When antifluorite Mg2C (-1.2% uniaxial strain along [001]) is calculated with PET-MAD-S 1.6+D3(BJ) (machine-learned potential), the volume is 13.0 Å³/atom.
When lead tin oxide (PbSn3O8) (Cmmm) is calculated with GGA-PBEsol, the volume is 12.7 Å³/atom.